Calculated properties

r2SCAN meta-GGA run on In1 Na3 O8 V2 (space group C2/m) finished: effective mass of electrons = 3.70 m_0
r²SCAN+rVV10 run on C16H16S2 (space group P21/c) finished: effective mass of electrons = 2.30 m_0
r2SCAN meta-GGA run on Bi2 Ho1 I1 O4 (space group P4/mmm) finished: effective mass of electrons = 0.24 m_0
r2SCAN meta-GGA run on Sr4HfZr3O12 (space group P-1) finished: effective mass of electrons = 0.83 m_0
r²SCAN+U run on Co2 Na4 O5 Rb2 (space group P42/mnm) finished: effective mass of electrons = 0.66 m_0
r2SCAN meta-GGA run on As1 Fr1 H2 O4 (space group Fdd2) finished: effective mass of electrons = 0.45 m_0
r2SCAN meta-GGA run on SrCuSbS3 (space group Pbam) finished: effective mass of electrons = 0.57 m_0
r2SCAN meta-GGA run on As1 Li1 O4 Rb2 (space group Cmc21) finished: effective mass of electrons = 0.47 m_0
r²SCAN+U run on Ba3SrFe2O9 (space group P-3m1) finished: effective mass of electrons = 3.10 m_0
r2SCAN meta-GGA run on K2 Na1 O4 P1 (space group I-4) finished: effective mass of electrons = 0.51 m_0
r2SCAN meta-GGA run on F6 In3 Sc1 (space group Fmmm) finished: effective mass of electrons = 0.43 m_0
r2SCAN meta-GGA run on Na3LiCe2O6 (space group C2/m) finished: effective mass of electrons = 22.00 m_0
r²SCAN+rVV10 run on K2 S4 Sn1 (space group C2/m) finished: effective mass of electrons = 0.84 m_0
r²SCAN+U run on MgMn(CO3)2 (space group R-3) finished: effective mass of electrons = 1.80 m_0
r²SCAN+U run on Ca1 Ni1 O4 Pt1 (space group Imma) finished: effective mass of electrons = 1.40 m_0
r2SCAN meta-GGA run on Au2 F8 Sr1 (space group I-4) finished: effective mass of electrons = 15.00 m_0
r²SCAN+rVV10 run on Cs2SnI3Cl (space group Immm) finished: effective mass of electrons = 0.15 m_0
r2SCAN meta-GGA run on In2 O9 Pb2 Si2 (space group Pna21) finished: effective mass of electrons = 0.88 m_0
r²SCAN+rVV10 run on OsC6N4H8Cl4 (space group P-1) finished: effective mass of electrons = 5.60 m_0
r²SCAN+U+rVV10 run on Br6 In2 Rb1 Ti1 (space group P-1) finished: effective mass of electrons = 3.90 m_0
r²SCAN+U run on Li2MnCl6 (space group P21/c) finished: effective mass of electrons = 7.10 m_0
r²SCAN+rVV10 run on C9H16DyNaO9 (space group P-1) finished: effective mass of electrons = 4.60 m_0
r2SCAN meta-GGA run on CaMg30NbO32 (space group P4/mmm) finished: effective mass of electrons = 0.37 m_0
r2SCAN meta-GGA run on Ge1 Mn1 Sr1 (space group P4/nmm) finished: effective mass of electrons = 0.47 m_0